Computed values

Calculations on the reaction O-H* + Ru(EtCp)2 → O-Ru(EtCp)* + EtCpH (Ru(EtCp)2 = bis(ethylcyclopentadienyl)ruthenium) at a full inhibitor layer of 2,2,6,6-tetramethyl-3,5-heptanedione (enol) (bound by Hthd + OH* → C11H19O2* + H2O; 1.4 per nm²) on a-SiO₂ slab with 4.1 surface OH per nm² (1.45 nm² cell, gas at 10 Pa) with transition-state theory on HSE06-D3(BJ)//r2SCAN+rVV10 (remark: not checked against measurements; one patch of a glass that a learned potential made; the reference layer relaxed to a lower form; the slab has a lower form; with estimated vibrations) yield a 250 °C desorption rate constant of the gaseous product, as log10(k/s⁻¹) of 8.9 and a log10 of the reactive sticking probability at 250 °C of -33.3.